Simulation summary

trigonal Sr3Al2NpO9 (P-3m1, #164) was studied in r²SCAN, where its calculated band gap equals 2.10 eV.